When the bimolecular oxidative-addition reaction between Ru(CH2CHCH2)2(g) and Si2H6(g) producing Ru(CH2CHCH2)2(SiH3)2(g) is calculated with ωB97X-D3(BJ), the Hirshfeld charge on the Ru in the product is 0.28 e.
When the gas-phase reaction Ru(tmm)(CO)2 + C6H5OH → RuH(OC6H5)(tmm)(CO)2 (second reactant: a molecular model of a phenolic hydroxyl; surface modeled: an oxidised carbon mask, or a resist; tmm: trimethylenemethane) is calculated with ωB97X-D3(BJ) (remark: a species has a lower, rearranged form; a species is a high-lying triplet, not what would really form), the Hirshfeld charge on the Ru in the product is 0.34 e.